Simulation summary

At the unimolecular rate theory on PBE0-D3(BJ) level, gaseous CH3CH(CH3)NCCHNC(CH3)CH3 (N2 bath gas at 100 Pa, reactant at 10 Pa) (remark: the same calculation in ωB97M-V missed its lab check on main-group rates; faster routes may be missing) shows a log10 of an upper bound on the total one-step unimolecular decomposition rate in s⁻¹ (100 °C) of -5.0, a log10 of an upper bound on the total one-step unimolecular decomposition rate in s⁻¹ (200 °C) of 0.5, a log10 of an upper bound on the total one-step unimolecular decomposition rate in s⁻¹ (300 °C) of 3.8, a log10 of an upper bound on the total one-step unimolecular decomposition rate in s⁻¹ (400 °C) of 5.5 and a temperature at which an upper bound on the total one-step unimolecular decomposition rate reaches 0.01 s⁻¹ of 150 °C.
At the DFT-PBEsol level, Al7Au3Lu in R-3c, #167 (r2SCAN-optimized geometry) shows a ballistic conductance per area (across the (0001) plane) of 0.193 ×10¹⁵ S/m², a ballistic conductance per area (across the (10-10) plane) of 0.321 ×10¹⁵ S/m², a ballistic conductance per area (across the (11-20) plane) of 0.314 ×10¹⁵ S/m² and a ballistic conductance per area (across the (10-11) plane) of 0.305 ×10¹⁵ S/m².
At the DFT-r2SCAN level, an O atom (neighbours In at 2.03 Å (which has 5 O), In at 2.04 Å (5 O), In at 2.36 Å (6 O); 3.99 Å from the defect) at an O vacancy (charge 0; the missing O was bonded to 1 In, 1 Ga and 2 Zn; nearest metals In at 1.6 Å, Zn at 1.8 Å, Ga at 2.3 Å, Zn at 2.8 Å and Ga at 3.4 Å) in amorphous InGaZnO4 (cooled at 270 K/ps) (remark: not checked against measurements; a learned potential made the glass; with the core hole its sign may differ) shows an initial-state O 1s binding-energy shift (relative to its element's mean in the defect-free film) of -0.95 eV and an initial-state O 1s binding-energy shift (relative to the same atom without the defect) of -0.43 eV.
According to r2SCAN+rVV10, a slab model of the monoclinic HfO2 (-111) surface (P21/c, free-standing, 5 cation layers) (exchange of one O for 2 F on both faces, 1 per face per 44 Å² cell) (remark: not checked against measurements) has a mean cation Bader charge in cation layer 1 (counted from the surface, mean of both faces) of 2.67 e, a mean cation Bader charge in cation layer 2 (counted from the surface, mean of both faces) of 2.66 e and a mean cation Bader charge in cation layer 3 (counted from the surface, mean of both faces) of 2.65 e.
According to PBEsol ΔSCF on HSE06 geometries, a Hf atom (bonded to 7 O at 2.04 to 2.28 Å; 6.4 Å into the orthorhombic HfO2 from the interface) in a stack of o-HfO2(100) on a-Al2O3 (remark: atoms' shifts narrowly missed their lab check; one small model of the interface; the frozen core made Hf's shifts 21% too large in test molecules) has a core-level Hf 4f binding-energy shift (relative to the mean line inside the orthorhombic HfO2) of 0.02 eV, an initial-state part of the Hf 4f shift (relative to the mean line inside the orthorhombic HfO2) of 0.02 eV and a final-state (screening) part of the Hf 4f shift (relative to the mean line inside the orthorhombic HfO2) of 0.00 eV.
At the r2SCAN-D4//ωB97X-D3(BJ) level, the gas-phase dissociation Zn(iPr)2 → Zn(iPr) + iPr (remark: not checked against measurements) shows a bond dissociation energy at 0 K of 2.25 eV.
At the r2SCAN on r2SCAN+rVV10 geometries level, a surface Si atom (bonded to 3 O, and to I of the adsorbate; 1.6 Å below the adsorbate-free surface's top heavy atom) beside reacted HfI4 (inserted into a surface Si-O bond) on dried non-crystalline SiO2 with strained, surface-exposed Si and free OH at an areal density of 1.4 nm⁻² (surface coverage 0.69 nm⁻²) (remark: one small patch, and a learned potential made the glass; the surface is metastable, as it has a lower form; other products may be lower) shows a Bader charge of Si (ground state) of 3.03 e and a Bader charge of Si (with the core hole, counting its charge) of 2.74 e.
According to a collision-limit estimate on PBE0-D3(BJ) with Lindemann falloff, the gas-phase reaction (CH3)2NNH2 → N(CH3)2 + NH2 (remark: not checked against measurements) has a log10 of an upper bound on the rate constant in s⁻¹ (300 °C, in 100 Pa of N2) of -4.2.
At the PBEsol ΔSCF on r2SCAN+rVV10 geometries level, a surface Co atom (bonded to 7 Si, and to Si of the adsorbate; 0.5 Å below the adsorbate-free surface's top heavy atom) beside intact adsorbed SiCl2 on bare CoSi2(111), ending in a Si-Co-Si trilayer (coverage 0.91 per nm²) (remark: its lab check passed, but had no case like this; its calibration, in a metal, may not carry over) shows a core-level Co 2p3/2 binding energy (from the Fermi level, calibrated to one measured line) of 778.60 eV.
At the scalar-relativistic r2SCAN level, a neutral Zn atom interacting with a neutral La atom in vacuum (collision: head-on, energy: CM frame, electronic state: lowest found) (remark: not checked against measurements) shows a distance of closest approach (at 300 eV) of 0.882 Å, a distance of closest approach (at 1000 eV) of 0.650 Å and a distance of closest approach (at 3000 eV) of 0.4631 Å.
According to DFT (LDA), the antipolar Pbca phase of ZrO2 with 3.12% of the cations replaced by Y, another 3.12% by Sc and 1.56% of the O atoms removed for charge compensation (zero external stress, random alloy modelled by one Zr30YScO63 SQS) (remark: not checked against measurements) has a shortest edge of the pseudocubic cell of 4.997 Å, a middle edge of the pseudocubic cell of 5.051 Å and a longest edge of the pseudocubic cell of 5.211 Å.
At the DFT-HSE06 level, the F-for-O substitution in amorphous In-Ga oxide with 1 In to every 5 Ga (at an O site with original bond lengths of 1.83 and 1.85 Å (Ga–O) and 2.13 Å (In–O), E_F at the CBM, relative to ½F2 and ½O2) (remark: a learned potential made the glass; not checked against measurements; one site in one model; the ion has left its site, so it's more like an interstitial near a neutral vacancy) shows a formation energy (charge -1) of 0.91 eV.
At the r2SCAN ΔSCF on r2SCAN+rVV10 geometries level, a surface Ti atom (bonded to 8 Si, and to C of the adsorbate; level with the adsorbate-free surface's top heavy atom) beside reacted SiMe3Cl (split into C3H9Si (on Si and Ti) and Cl (on Ti)) on bare C54-TiSi2(001) (coverage 0.64 per nm²) (remark: its lab check passed, but had no case like this; the thin slab distorts; the surface is metastable, as it has a lower form; other products may be lower) shows a core-level Ti 2p3/2 binding-energy shift (relative to the substrate's own line) of 0.59 eV, an initial-state part of the Ti 2p3/2 shift (relative to the substrate's own line) of 1.00 eV and a final-state (screening) part of the Ti 2p3/2 shift (relative to the substrate's own line) of -0.41 eV.
According to ωB97M-V/SMD//B3LYP-D4, the aqueous cleavage of the Ti-O bond of Ti(OH)3-OSi(OH)3 (a cluster model of a silicate of Ti) by HF with H3O⁺ (3 further explicit waters, etchant at 1 mol/L, its parts already together, a path on which the metal first binds the new group) (remark: this method missed its lab check; the change with temperature is unreliable; the metal has fewer neighbors than in many solids, so may react far more easily than its film; the metal may hold too few waters; ωB97M-V's barriers on metals are below measured ones; forms with a further bridge, which can be much lower, were left out) has a Gibbs energy barrier at 80 °C (largest rise from the reactants or any minimum reached first) of 32.8 kJ/mol and a log10 of the Eyring rate per bond in s⁻¹ (80 °C, 1 mol/L of preassociated etchant) of 8.0.
According to r2SCAN+rVV10, Al_Hf–V_O complex at the 180° (010) domain wall in orthorhombic Pca2_1 Hf0.5Zr0.5O2 (wall: locally Pbca with tetragonal pattern reversed and polar layers in register, cation order: alternating planes along c, charge: +1, defect positions: (0, 0, 0) and (0.25, -0.25, -0.25) in nonpolar parent cell, site: O (CN 3), wall area per complex: 53 Å², wall motion: O crosses cation plane) (remark: not checked against measurements; a well on the path isn't counted; uncorrected for its images' field, which can attract the wall) has a highest overall climb for the wall to pass the defect (easier direction) of 0.954 eV and a highest overall climb for the wall to pass the defect (harder direction) of 1.668 eV.
At the HSE06-D3(BJ)//r2SCAN+rVV10 level, the reaction RuO4 → RuO4* (in which the surface's Si-N bond parts) at a full inhibitor layer of benzotriazole (bound by benzotriazole + NH2* → C6H4N3* + NH3; 3.4 per nm²), less one molecule per cell, on a-Si3N4 with an areal density of 4.3 per nm² for NH2 and 4.3 per nm² for NH (simulation cell cross-section 1.16 nm²) (remark: not checked against measurements; from a constrained structure, not a true saddle; its edge-sharing tetrahedra may be unusually reactive; one patch of a glass that a learned potential made; the slab has a lower form) shows a transition-state energy (relative to the separated reactants) of 3.24 eV, an activation barrier (from the adsorbed state) of 3.92 eV and a shift of the transition-state energy by the inhibitor (inhibited less uninhibited surface, each at its best site) of 2.69 eV.
According to DFT-HSE06, Al,Ce-codoped polar orthorhombic (Pca2_1) Hf0.5Zr0.5O2 with Al on 6.25% and Ce on 3.12% of the cation sites and compensating vacancies on 1.56% of the O sites (zero external stress, one Zr15Hf14Al2CeO63 SQS supercell, one domain, index 1 for the long axis and 3 for the polar axis, pointing along P relative to fluorite) (remark: not checked against measurements) has a piezoelectric constant e33 of -1.48 C/m², a piezoelectric constant e31 of -1.69 C/m², a piezoelectric constant e32 of -1.49 C/m², a piezoelectric constant e15 of -0.23 C/m² and a piezoelectric constant e24 of 0.70 C/m².
According to DFT-r2SCAN, an O atom (bonded to 3 In; 2.84 Å from the defect) at an O vacancy holding one H (charge +1; as H on metal; the missing O was bonded to 2 In, 1 Ga and 1 Zn; nearest metals Zn at 1.8 Å, In at 2.0 Å, In at 2.1 Å, Ga at 2.8 Å and Ga at 3.5 Å) in amorphous In-Ga-Zn oxide (In:Ga:Zn = 3:1:2) (remark: such values missed their lab check; a learned potential made the glass) has a quadrupole coupling C_Q of ¹⁷O of 4.83 MHz and a field-gradient asymmetry η of 0.84.
According to r2SCAN+rVV10, initially bare wurtzite ZnO(10-10) after O → 2 Br substitution of 3.0 O per nm² (1.34 nm^2 surface supercell) (remark: a rebuilt layer, which a real surface needn't reach; from a provisional projection) has a mean ICOHP of the intact back bonds to O before the modification (surface Zn bonded to 1 Br of the added atoms) of -2.17 eV and a mean ICOHP of the intact back bonds to O after the modification (surface Zn bonded to 1 Br of the added atoms) of -2.13 eV.
At the scalar-relativistic ωB97M-V level, an isolated pair of neutral I and Tl atoms (lowest electronic state found, relative to the separate atoms) (remark: not checked against measurements; lacks spin-orbit coupling, which matters here) shows an interaction energy (1.2 Å apart) of 154.8 eV, an interaction energy (1.3 Å apart) of 101.5 eV, an interaction energy (1.4 Å apart) of 67.21 eV, an interaction energy (1.5 Å apart) of 44.65 eV, an interaction energy (1.6 Å apart) of 29.51 eV and an interaction energy (1.8 Å apart) of 12.04 eV.
At the ωB97M-V//ωB97X-D3(BJ) level, the gas-phase dissociative electron attachment e⁻ + Rh(thd)(CO) → Rh(thd)⁻ + CO (thd: 2,2,6,6-tetramethyl-3,5-heptanedionato) (remark: not checked against measurements; far from the other functionals; a ground state's spin is unsure; spin-contaminated) shows a thermochemical threshold energy at 0 K of 1.40 eV.
According to r2SCAN on HSE06 geometries, Mg_Si in 4H-SiC in P6_3mc, #186 (polytype: 4H, site: quasi-cubic Si, charge: +1, electron spin: 3/2, symmetry: ~C3v) (remark: such values missed their lab check; not corrected for spin contamination; values under 150 MHz may be the supercell's) has a zero-field splitting D (spin-spin part only) of 126 MHz and a size of the zero-field splitting E (spin-spin part only) of 0.00 MHz.
At the DFT-HSE06 level, B_In in InP shows an only stable charge of 0.00 e.
According to ωB97M-V//ωB97X-D3(BJ), the gas-phase reaction e + HNO → NO + H⁺ + 2e (remark: not checked against measurements) has a thermochemical threshold energy at 0 K of 15.44 eV.
At the detailed balance with unit sticking on r2SCAN+rVV10//rev-vdW-DF2 level, CH3Cl adsorbed on the Si-terminated TiSi(210) surface (b < c < a) (remark: the same calculation in rev-vdW-DF2 missed its lab check on binding energies) shows a log10 of the desorption rate constant in s⁻¹ (200 °C) of 7.7, a log10 of the desorption rate constant in s⁻¹ (300 °C) of 8.9 and a log10 of the desorption rate constant in s⁻¹ (400 °C) of 9.8.
At the DFT-r2SCAN level, cleavage on the (0001) plane of Be in P63/mmc (cut between atomic planes 1.78 Å apart) (remark: not checked against measurements) shows a relaxed work of separation (both faces together, in the 1×1 cell) of 3.64 J/m², a rigid work of separation (both faces together, unrelaxed) of 3.68 J/m², a peak traction (in rigid separation) of 39.1 GPa, an opening at the peak traction of 0.49 Å and a rigid work of separation per broken bond of 0.34 eV.
According to r2SCAN+rVV10//rev-vdW-DF2, the reaction Ir(EtCp)(chd)* + O* → Ir(cyclo[C(CHCH3)CHCHCHCH])(chd)* + OH* on Ir(211) (chd: 1,3-cyclohexadiene) (remark: the same calculation in rev-vdW-DF2 missed its lab check) has an activation barrier from the separately adsorbed reactants of 2.07 eV.
According to r2SCAN on r2SCAN+rVV10 geometries, one NO molecule in Si40C44H60 model of a-SiC:H at 42 at% H (in a ring of 9 Si and 9 C atoms at the bottleneck of a single cell, with a closest contact of 1.89 Å (O–H), centered 1.74 Å from the nearest atom in the unperturbed amorphous structure) (remark: not checked against measurements; the glass is a bond-switching model; the search can miss sites where the gas takes an electron or reacts; for the intact gas, which may also react with the glass; the gas is partly an ion, which semilocal DFT favours; the barrier is only a lower bound for its path; a lower path may be missing) has a barrier to permeation (highest point of the easiest path through the glass, relative to the free gas) of 1.54 eV and a barrier to diffusion (highest point of the easiest path through the glass, relative to the lowest site) of 1.51 eV.
At the DFT-r2SCAN level, B-doped SiGe (F-43m, 7.3×10²⁰ cm⁻³, 3.12% of Ge sites substituted) (non-SOC calculation, ordered alloy host at its undoped r2SCAN lattice constants, periodic neutral impurity array) (remark: not checked against measurements) shows a shift of the valence band edge on doping (aligned at the host's cores) of 0.059 eV, a spectral weight kept by the valence band edge of 99 %, a share of the valence band edge on B of 1.6 %, a shift of the conduction band edge on doping (aligned at the host's cores) of 0.042 eV, a spectral weight kept by the conduction band edge of 99 % and a share of the conduction band edge on B of 0.4 %.
According to DD-r2SCAN, the H_i–H_i pair in GaSb (global-minimum configuration found for each charge state) (remark: not checked against measurements) has a relaxation volume (charge 0) of 7.0 Å³, a slope of the formation energy with tensile biaxial strain in the (001) plane (charge 0) of -28 meV/% and a slope of the formation energy with tensile strain under uniaxial stress along [110] (charge 0) of -13 meV/%.
According to transition-state theory on ωB97M(2)//PBE0-D3(BJ), the gas-phase reaction PdCp(allyl) + NH3 → Pd(allyl)(NH2) + CpH (remark: not checked against measurements; the saddle lies below the separated products; the barrier from the reactants' complex may be much higher) has a log10 of the rate per molecule in s⁻¹ under 100 Pa of the co-reactant (200 °C) of -8.5, a log10 of the rate per molecule in s⁻¹ under 100 Pa of the co-reactant (300 °C) of -6.6 and a log10 of the rate per molecule in s⁻¹ under 100 Pa of the co-reactant (400 °C) of -5.2.
According to optB88-vdW//rev-vdW-DF2, the elementary step *Zn(C2H5) + *RhF6 → *Zn(C2H5)F + *RhF5 on the Rh(111) surface (remark: the same calculation in rev-vdW-DF2 missed its lab check; the saddle is only one stage's, and another may be higher; DFT didn't follow the whole path; the top lies below the separated reactants or products) has an activation barrier from the separately adsorbed reactants of -0.40 eV.